Relaxed structures from a DFT study of the etch step SOCl2(g) → Cl (on 1 Cu) + SOCl (on 3 Cu), with the surface's Cu-Cu and Cu-Cu formed, and Cu-Cu, Cu-Cu, Cu-Cu and Cu-Cu parted (SOCl2 breaking its S-Cl bond) on bare Cu2O(111)

They can include metastable forms, forms that only their symmetry keeps from distorting, and reference structures, such as a clean host or a free molecule. Many lattices were held, and may come from another functional. Learned potentials proposed many of the starting structures, and made any amorphous part.

A slab (2 Cl, 64 Cu, 33 O and 1 S atoms), relaxed in r2SCAN+rVV10 with the first 48 atoms held:
100
Lattice="11.9648 0 0 -5.9824 10.3618 0 0 0 27.5" pbc="T T F"
O 3.5 1.739 6
O 9.482 1.739 6
O 0.509 6.92 6
O 6.491 6.92 6
Cu -1.04 2.603 6.627
Cu 4.942 2.603 6.627
Cu -4.031 7.784 6.627
Cu 1.951 7.784 6.627
Cu 3.378 0.077 6.687
Cu 9.361 0.077 6.687
Cu 2.124 2.662 6.716
Cu 8.107 2.662 6.716
Cu 0.387 5.258 6.687
Cu 6.369 5.258 6.687
Cu -0.867 7.843 6.716
Cu 5.116 7.843 6.716
O 0.505 3.472 7.111
O 6.487 3.472 7.111
O -2.486 8.653 7.111
O 3.496 8.653 7.111
Cu -2.011 4.684 7.224
Cu 3.971 4.684 7.224
Cu -5.002 9.865 7.224
Cu 0.98 9.865 7.224
O -0.15 0.395 8.472
O 5.833 0.395 8.472
O -3.141 5.576 8.472
O 2.841 5.576 8.472
Cu 0.05 3.676 8.914
Cu 6.032 3.676 8.914
Cu -2.941 8.857 8.914
Cu 3.041 8.857 8.914
Cu 1.334 1.229 9.211
Cu 4.325 1.218 9.158
Cu 7.316 1.229 9.211
Cu 10.307 1.218 9.158
Cu -1.658 6.41 9.211
Cu 1.334 6.399 9.158
Cu 4.325 6.41 9.211
Cu 7.316 6.399 9.158
Cu 2.772 3.872 9.252
Cu 8.754 3.872 9.252
Cu -0.219 9.053 9.252
Cu 5.763 9.053 9.252
O 2.842 2.11 9.836
O 8.824 2.11 9.836
O -0.149 7.291 9.836
O 5.833 7.291 9.836
O -0.327 3.884 10.731
O 2.688 8.936 10.741
O -3.262 9.144 10.715
O 5.849 3.743 10.752
Cu 1.249 4.664 11.315
Cu -0.328 2.162 11.397
Cu 4.337 4.555 11.443
Cu -1.776 4.819 11.407
Cu 7.281 4.766 11.352
Cu 2.787 7.196 11.379
Cu -3.238 7.442 11.433
Cu 4.174 9.831 11.373
Cu -1.732 9.9 11.436
Cu -4.763 9.991 11.386
Cu 5.788 2.046 11.482
Cu 1.227 9.825 11.454
Cu 5.629 6.984 11.638
Cu 8.828 1.936 11.662
Cu 2.698 2.28 11.666
Cu -0.39 7.365 11.668
O 11.625 0.408 11.985
O 2.811 5.434 11.958
O -3.246 5.727 12.071
O 5.739 0.336 12.183
O 8.926 1.698 13.487
O 2.513 2.498 13.489
O 5.554 6.765 13.474
O -0.627 7.472 13.511
Cu 8.517 4.625 13.596
Cu 1.872 5.771 13.573
Cu 6.827 8.071 13.614
Cu 2.225 0.69 13.742
Cu -2.187 8.438 13.747
Cu 11.552 0.343 13.825
Cu 4.273 2.931 13.82
O -3.806 9.237 13.794
Cu 5.913 5.003 13.877
Cu 3.981 7.622 13.9
Cu 6.222 0.168 13.983
Cu 7.377 2.552 13.977
Cu 10.207 2.913 14.038
Cu 0.987 3.415 13.952
Cu -0.554 5.7 14.004
Cu 1.076 8.024 13.955
Cu 2.825 10.275 13.958
O 5.878 3.328 14.551
O 2.647 8.594 14.595
O -0.531 4.05 14.693
O 3.122 0.525 15.712
Cl 11.335 0.456 15.883
S -2.131 9.623 16.004
Cl 0.016 10.182 16.1
